Calculated properties

We ran r2SCAN ΔSCF on r2SCAN+rVV10 geometries on an O atom (bonded to C and Al, and to Hf of the surface) of intact adsorbed AlMe2(OiPr) on bare monoclinic-phase HfO$_{2}$ ($\bar{1}$11) substrate (adsorbed at an areal density of 0.76/nm²) (remark: its lab check passed, but had no case like this) and found that its core-level O 1s binding energy (from the vacuum level of the adsorbate-free surface, calibrated to one measured line) is 536.95 eV, its core-level O 1s binding-energy shift (relative to the substrate's own line) is 1.47 eV, its initial-state part of the O 1s shift (relative to the substrate's own line) is 0.57 eV and its final-state (screening) part of the O 1s shift (relative to the substrate's own line) is 0.90 eV.
When an O atom (in C4H10O2Sb; bonded to C and Sb; accepting an H bond from O; one of 2 alike) of the adsorbed product of the step O-H* + Sb(OEt)3 → O-Sb(OEt)2* + EtOH on hydroxylated α-Al2O3(0001), with 15.3 bridging OH per nm² (coverage 0.73 per nm²) is calculated with HSE06 ΔSCF on r2SCAN+rVV10 geometries (remark: its lab check passed, but had no case like this; the product may have lower forms; less sure, as electrons probably drifted into a level that the hole pulls down), the core-level O 1s binding energy (from the vacuum level of the adsorbate-free surface, calibrated to one measured line) is 535.35 eV and the core-level O 1s binding-energy shift (relative to the substrate's own line) is 1.20 eV.
When a surface O atom (bonded to Si, and to W of the adsorbate; 0.3 Å below the adsorbate-free surface's top heavy atom) beside the adsorbed product of the step O-WCl4* + H2S → O-WCl3(SH)* + HCl (earlier: WCl5 binds at O-H and loses Cl as HCl) on α-cristobalite SiO$_{2}$ (101) with silanol number α$_{OH}$ = 4.9 nm⁻² (single silanols) (adsorbed at an areal density of 0.61/nm²) is calculated with PBEsol ΔSCF on r2SCAN+rVV10 geometries (remark: its lab check passed, but had no case like this; the product may have lower forms), the core-level O 1s binding energy (from the vacuum level of the adsorbate-free surface, calibrated to one measured line) is 538.38 eV and the core-level O 1s binding-energy shift (relative to the substrate's own line) is 0.44 eV.